cobalt chromium selenide (CoCr2Se4) [#12] / r2SCAN+rVV10 / volume: 18.6 Å³/atom
promethium lutetium oxide (PmLuO3) [#161] / r2SCAN meta-GGA / volume: 14.7 Å³/atom
potassium gold telluride (KAuTe) [#194] / DFT (PBE) / mass density: 6.13 g cm⁻³ / cohesive energy: 2.79 eV per atom / total DOS at the Fermi energy: 0.03 per eV per atom
Ba2ZnAs2 [Ibam] / HSE06 hybrid DFT / calculated direct band gap: 1.32 eV